- Cd2CrP2O9 (Cc): DFT (r2SCAN) magnetization M 0.14 μ_B/atom
- Mo3ReS8 (P-6m2): r2SCAN+D3(BJ)-ATM magnetization M 0.07 μ_B/atom
- cadmium ferrite (I4_1/amd), +4.5% shear strain between [110] and [001]: DFT (PBEsol) magnetization M 0.00 μ_B/atom
- Hf2TiNbO8 (P1): DFT (PBEsol) magnetization M 0.08 μ_B/atom
- Cu2V4O9 (P-3c1): DFT (r2SCAN) magnetization M 0.27 μ_B/atom
- Co4AlGe3 (R3): DFT (PBEsol) magnetization M 0.12 μ_B/atom
- FePtPdNi (Pmmm), +1% uniaxial strain along [001]: optB86b-vdW magnetization M 1.16 μ_B/atom
- VGe3 (Pm-3n): DFT (PBE) magnetization M 0.39 μ_B/atom
- cobalt orthosilicate (Fd-3m), spins alternating (001) planes: DFT (PBEsol) magnetization M 0.00 μ_B/atom
- Ni3Fe (R-3m), -1.2% uniaxial strain along [0001]: DFT (PBEsol) magnetization M 1.09 μ_B/atom; vs lab value: unstrained Fe0.25Ni0.75 (Pm-3m): saturation moment per atom 1.22 μB (single crystal, 300 K, atomically ordered, volume magnetization)
- La2CoO4 (Cmce), started as Cmc21: DFT (PBEsol) magnetization M 0.23 μ_B/atom
- ScVAs2 (R-3m), +1.6% biaxial strain in the (0001) plane: DFT (PBE) magnetization M 0.43 μ_B/atom
- CrRuAs2 (Pmc2_1), on the lattice of CrFeAs2: DFT (PBE) magnetization M 0.47 μ_B/atom
- Ta4MnS8 (P6_3/mmc), +2.4% biaxial strain in the (0001) plane: DFT (PBE) magnetization M 0.33 μ_B/atom
- Be3Ti (R-3m), +1.6% uniaxial strain along [11-20]: DFT (PBEsol) magnetization M 0.18 μ_B/atom
- siderite (FeCO3) (R-3c): DFT (PBE) (remark: not the ground state) magnetization M 0.00 μ_B/atom